First-principles data

HfO2 (hafnium oxide) [No. 29], Si–Si defect pair (Si(Hf)–Si(Hf)), charge -1, spin 1/2, about C1 symmetry, nucleus: O with 2 Si at 1.69 to 1.81 Å and 1 Hf at 2.53 Å, 1.69 Å from the atom with the most spin; r²SCAN on HSE06 geometries (remark: this charge is never the stable one; the electron may be partly the host's own; in a test radical the isotropic part was over 25% off the all-electron value); isotropic ¹⁷O hyperfine constant A_iso: -84.5 MHz; axial component of the ¹⁷O hyperfine tensor, (A∥ − A_iso)/2: -7.81 MHz
θ-alumina, F–N defect pair (F(O)–N(O)), charge -1, spin 1/2, on the O site with 3 Al at a mean 1.83 Å and the O site with 4 Al at a mean 1.93 Å, about C1 symmetry, nucleus: O with 4 Al at 1.80 to 1.98 Å, 1.8 Å from the atom with the most spin; DD-PBE0 on HSE06 geometries (remark: this charge is never the stable one); isotropic ¹⁷O hyperfine constant A_iso: -73.5 MHz; axial component of the ¹⁷O hyperfine tensor, (A∥ − A_iso)/2: -4.95 MHz; quadrupolar coupling constant χ of oxygen-17: -0.35 MHz; N↑ − N↓ in the atom's Voronoi cell: 0.046 electrons
baddeleyite (zirconia), Ir substitutional on Zr (Ir(Zr)), charge +2, spin 3/2, about C1 symmetry, nucleus: O with 1 Ir at 1.93 Å and 2 Zr at 2.14 Å, 1.93 Å from the atom with the most spin; r²SCAN on HSE06 geometries (remark: in a test radical the isotropic part was over 25% off the all-electron value); isotropic ¹⁷O hyperfine constant A_iso: -6.44 MHz; axial component of the ¹⁷O hyperfine tensor, (A∥ − A_iso)/2: -5.27 MHz